Simulation summary

1. VSi (Amm2), uniaxial strain ε = -0.5% along [001]: PBE computed VBM–CBM gap 0.00 eV
2. SnSiGeO$_{6}$ (P1), -1.5% biaxial strain parallel to (001): HSE06@PBE computed VBM–CBM gap 4.92 eV